According to optB88-vdW on rev-vdW-DF2 geometries, an ordered monolayer of the silanetriol C11H26O4Si (O-H* + R-Si(OH)3 → O-Si(OH)2R* + H2O, R = 11-hydroxyundecyl) on hydroxyl-terminated α-Al₂O₃(0001) (bridging OH, 15.3 nm⁻²) (3.41 molecules per square nanometre, with 2 in the computational cell) (remark: this kind of calculation missed its lab check; such changes were mostly too negative; the silanes aren't cross-linked) has a work function shift ΔΦ on coating (vacuum-level step, excluding band bending) of 1.79 eV.
According to BEEF-vdW on rev-vdW-DF2 geometries, an ordered monolayer of the alkyne C14H26 (R-C≡CH → RCC* + ½ H2, R = dodecyl) on bare Cu(111) substrate (3.64 molecules per square nanometre, with 1 in the computational cell) (remark: this kind of calculation missed its lab check; such changes were mostly too negative) has a WF shift vs. uncoated substrate of -1.61 eV.
According to r2SCAN+rVV10 on rev-vdW-DF2 geometries, an ordered monolayer of the thiol C10H5F17S (R-SH → RS* + ½ H2, R = 1H,1H,2H,2H-perfluorodecyl) on bare W(110) (2.83 molecules per nm², 1 per cell) (remark: this kind of calculation missed its lab check; such changes were mostly too negative) has a WF shift vs. uncoated substrate of -0.23 eV.
At the rev-vdW-DF2 level, an ordered monolayer of the sulfonic acid C18H38O3S (R-SO3H → RSO3* + H*, R = octadecyl, H* on a surface anion) on bare anatase TiO₂(101) slab (3.45 molecules per square nanometre, with 2 in the computational cell) (remark: this kind of calculation missed its lab check; such changes were mostly too negative) shows a work function shift ΔΦ on coating (vacuum-level step, excluding band bending) of -0.40 eV.
According to r2SCAN+rVV10 on rev-vdW-DF2 geometries, an ordered monolayer of the phosphonic acid C11H25O4P (R-PO(OH)2 → RPO3H* + ½ H2, R = 11-hydroxyundecyl) on bare Co(0001) substrate (3.81 molecules per square nanometre, with 1 in the computational cell) (remark: this kind of calculation missed its lab check; such changes were mostly too negative) has a WF shift vs. uncoated substrate of -1.79 eV.
At the rev-vdW-DF2 level, an ordered monolayer of the phosphonic acid C6H7O3P (R-PO(OH)2 → RPO3H* + ½ H2, R = phenyl) on bare Mo(110) substrate (3.58 molecules per square nanometre, with 1 in the computational cell) (remark: this kind of calculation missed its lab check; such changes were mostly too negative) shows a WF shift vs. uncoated substrate of -1.90 eV.
According to r2SCAN+rVV10 on rev-vdW-DF2 geometries, an ordered monolayer of the phosphonic acid C8H19O3P (R-PO(OH)2 → RPO3* + H2, R = octyl) on bare Ru(0001) substrate (4.54 molecules per square nanometre, with 2 in the computational cell) (remark: this kind of calculation missed its lab check; such changes were mostly too negative) has a WF shift vs. uncoated substrate of -1.08 eV.
At the optB88-vdW on rev-vdW-DF2 geometries level, an ordered monolayer of the phosphonic acid C6H7O3P (R-PO(OH)2 → RPO3H* + H*, R = phenyl, H* on a surface anion) on clean monoclinic HfO₂(1̄11) (2.29 molecules per square nanometre, with 1 in the computational cell) (remark: this kind of calculation missed its lab check; such changes were mostly too negative; protons moved, so the layer isn't quite the equation's product) shows a work function shift ΔΦ on coating (vacuum-level step, excluding band bending) of -1.42 eV.